First-principles data

- Cu₂O₃Zn (space group No. 22): constrained RPA (on PBEsol's bands without spin) on-site Coulomb repulsion U in the frontier d bands from constrained RPA 2.5 eV, cRPA U/W ratio of the frontier d bands 1.54, energy cost of moving an electron between two ions divided by the hopping broadening of its orbitals 1.48